Computed values

crystal & system & method & remark & initial-state In 1s binding-energy shift (relative to its element's mean in the defect-free film) [eV] & initial-state In 1s binding-energy shift (relative to the same atom without the defect) [eV] \\
\hline
a-InGaZnO$_{4}$ at a low density of 4.75 g/cm³ & In atom (bonded to 5 O; 3.70 Å from the defect) at an O vacancy holding one H (charge +1; as H on metal; the missing O was bonded to 3 In; nearest metals In at 2.2 Å, In at 2.2 Å, In at 3.0 Å, Zn at 3.2 Å and In at 3.7 Å) & r2SCAN meta-GGA & not checked against measurements; a learned potential made the glass; without the cell's charged background, about 0.2 eV higher per unit of positive charge; with the core hole its sign may differ & 0.02 & 0.10 \\